First-principles data

Calculations on tricarbonyl(cycloheptatriene)molybdenum adsorbed on a full inhibitor layer of (dimethylamino)trimethylsilane (bound by SiMe3(NMe2) + H* → SiC3H9* + C2H7N; 2.8 per nm²), less one molecule per cell, on amorphous SiO2 with 4.1 OH per nm² (1.45 nm² cell, gas at 10 Pa) with transition-state theory on r2SCAN+rVV10 (remark: not checked against measurements; one patch of a glass that a learned potential made; the slab has a lower form; with estimated vibrations) yield a log10 of the equilibrium fractional coverage of the molecular (non-dissociated) precursor state at 250 °C, ignoring its reactions of -7.6.